At the ωB97M-V//r²SCAN+rVV10 level, the reaction HfCp2Me2 → Hf(C5H5)2Me* + Me* (HfCp2Me2 = bis(cyclopentadienyl)dimethylhafnium) on a-HfO<sub>2</sub> with an OH site density of 6.7 sites/nm² (simulation cell cross-section 1.19 nm²) (remark: not checked against measurements; one patch of a glass that a learned potential made) shows a ΔE<sub>rxn</sub> (separated reactants → adsorbed products) of -1.15 eV.
According to RPBE + Boltzmann transport with electron-phonon scattering, L21 LuAu<sub>2</sub>In (remark: the same calculation in r2SCAN missed its lab check) has a phonon contribution to the electrical resistivity at 295 K of 16.6 μΩ·cm and a carrier mean free path of the electrons at 295 K, as the ρλ product over the electron-phonon resistivity of 6.49 nm.
At the r²SCAN+rVV10//rev-vdW-DF2 level, I transfer from adsorbed Al(CH<sub>3</sub>CH(CH<sub>2</sub>)CH<sub>3</sub>)I to the Al-terminated γ-TiAl(110) surface leaving adsorbed Al(CH<sub>3</sub>CH(CH<sub>2</sub>)CH<sub>3</sub>) (remark: the same calculation in rev-vdW-DF2 missed its lab check; the slab's lower magnetic state isn't used) shows an activation energy from the adsorbed reactant of 0.05 eV.
According to PBEsol, polar orthorhombic Hf<sub>0.5</sub>Zr<sub>0.5</sub>O<sub>2</sub> with Ce substituting for 25% of the cations (0 GPa, one Hf<sub>12</sub>Zr<sub>12</sub>Ce<sub>8</sub>O<sub>64</sub> quasirandom supercell, spatially uniform +P to −P switching, cross-plane oxygen motion through Pbcm) (remark: the same calculation in r2SCAN+rVV10 missed its lab check; real films switch at far lower fields) has an ideal coercive field from the steepest point of the switching energy profile, forward of 13.6 MV/cm and an intrinsic coercive field for backward switching, from the steepest slope of the energy path of 13.9 MV/cm.
At the detailed balance with unit sticking on r²SCAN+rVV10//rev-vdW-DF2 level, cod adsorbed on Cu(111) (cod: 1,5-cyclooctadiene) (remark: the same calculation in rev-vdW-DF2 missed its lab check on binding energies) shows a desorption rate constant at 200 °C, log10(k/s⁻¹) of 6.8, a desorption rate constant at 300 °C, log10(k/s⁻¹) of 8.4 and a desorption rate constant at 400 °C, log10(k/s⁻¹) of 9.5.
At the r²SCAN molecular dynamics level, the recoil ejection of F from the surface of Si(100)-(2×1), with one H on each dimer atom, then modified (H replaced by F: 6.8 per nm²) (kick along the outward normal to the F atom, which has 1 F-Si bond to the surface and is outermost, 1.18 nm² cell at 0 K) (remark: this method missed its lab check on differences between elements' cohesive energies) shows a threshold energy for recoil ejection of 6.78 eV and a threshold recoil energy divided by the unrelaxed removal energy of 1.19.
According to ωB97M-V//ωB97X-D3(BJ), dissociative ionization of gas-phase NCO by electron impact to give CN⁺ + O + 2e⁻ (parent molecule: the neutral radical of the isocyanato ligand) (remark: not checked against measurements) has a thermodynamic threshold energy at 0 K of 20.01 eV.
According to LAK on r²SCAN geometries, an O atom (bonded to 1 In and 2 Ga at 1.82 to 2.07 Å) in In-Ga-O in the amorphous phase (In:Ga at. ratio 1:5) (melt-quench model no. 1, without defects) (remark: such values missed their lab check; a learned potential made the glass) has a ¹⁷O QCC (C_Q) of 4.65 MHz.